4H-silicon carbide, C-site vacancy paired with a C-site vacancy, 4H polytype, charge +1, spin 1/2, on the hexagonal site of C and the quasi-cubic site of C, about Cs symmetry, nucleus: Si with 2 C at 2.02 to 2.03 Å and 3 Si at 2.38 to 2.64 Å, 2.62 Å from the atom with the most spin by HSE (remark: the isotropic part lacks core polarization) => ²⁹Si isotropic hyperfine coupling constant 101 MHz, A<sub>dip</sub>(²⁹Si) (A∥ = A<sub>iso</sub> + 2A_dip) -8.59 MHz
diamond cubic Si (space group Fd-3m), Al on Si's site next to interstitial Fe, charge +1, spin 2, about Cs symmetry, nucleus: Si with 3 Si at 2.35 to 2.36 Å, 1 Al at 2.46 Å and 1 Fe at 2.80 Å, 2.8 Å from the atom with the most spin by DD-PBE0 on HSE06 geometries (remark: the isotropic part lacks core polarization) => ²⁹Si isotropic hyperfine coupling constant -9.51 MHz, A<sub>dip</sub>(²⁹Si) (A∥ = A<sub>iso</sub> + 2A_dip) -0.97 MHz